First-principles data

compound	space group	system	functional	remark	EA [eV]	experimental value
ordered Hg₀.₄Zn₀.₆Se₀.₂Te₀.₈	R3m, no. 160	(112̄0) slab, 4.4 Å film	DFT (PBEsol)	-	3.55	-
BaAgBiTe₃	P2₁/m, no. 11	(0 1 0) slab, 9.0 Å film	HSE06 hybrid DFT	-	3.41	-
AgHg2BSe4	I-4	(100) surface, 11.5 Å film	r2SCAN+D4	-	4.90	-
CsSnBi	P6₃mc, no. 186	(101̄0) slab, 4.0 Å film	N12	-	3.18	-
GeSi3	I-42d	(110) surface, 7.8 Å film, hydrogen-capped	DFT (PBEsol)	-	3.53	-
ordered Mg₀.₂₅Cd₀.₂₅Zn₀.₅Se	Cm, no. 8	(0 1 0) slab, 4.1 Å film	HISS	-	3.15	-
Ca₂AuBi	Fm3̄m, no. 225	(1 1 0) slab, 10.6 Å film	vdW-DF2	-	3.61	-
BeAg₂I₄	I4̄2m, no. 121	(1 0 1) slab, 16.7 Å film	DFT-LDA	-	3.83	-
In5PAs2Sb2	I-4m2	(100) surface, 8.8 Å film	TM	-	3.89	-
Mg3WO6	P21/c	(001) surface, 11.3 Å film	LAK	-	2.41	-
MgSnO3	R3c	(11-20) surface, 7.9 Å film	r2SCAN meta-GGA	-	5.35	-
silicon(IV) selenide	P4̄m2, no. 115	two-dimensional (2D) nanosheet, 2 layers	HSE06+D3	-	3.41	-
caesium potassium antimonide	Fm3̄m, no. 225	(1 1 0) slab, 12.1 Å film	r2SCAN meta-GGA	-	1.80	CsK2Sb (Fm-3m): electron affinity = 1.1 eV
Sr2Zn2GeSn	P-6m2	(11-20) surface, 8.9 Å film	HSE12	doubtful: this k-mesh is coarse for a metal	2.95	-
ilmenite-type calcium metastannate	-	(112̄0) slab, 5.5 Å film	DFT (PBEsol)	-	3.80	-
CaAs	P6̄2m, no. 189	(101̄0) slab, 4.5 Å film	DFT-LDA	-	2.55	-